Simulation summary

r2SCAN run on Ru (#225), under [210] uniaxial tensile stress (remark: past the first instability in r2SCAN) finished: bond length d of the most stretched Ru–Ru pair at a tensile strain of 20% = 3.158 Å